First-principles data

| formula | space group | system | theory | ionization potential [eV] |
|---|---|---|---|---|
| trigonal ordered Ga0.75Al0.25Sb | P3m1, trigonal | (11-20) face, slab thickness = 4.3 Å | DFT-PBEsol | 5.19 |
| Sc2AlN3 | I4/mmm | (110) surface, 8.8 Å film | rev-vdW-DF2 | 3.89 |